## monoclinic Pd2Au2Ag3 (C2/m, #12)
vdW-DF-C09 results
remark: doubtful: it includes the strain energy of another functional's geometry
formation enthalpy: -0.07 eV atom⁻¹

## orthorhombic CrOCl (Pmmn, #59), nanosheet, 1 layer thick
r²SCAN results
remark: doubtful: it includes the strain energy of another functional's geometry
formation enthalpy: -1.99 eV atom⁻¹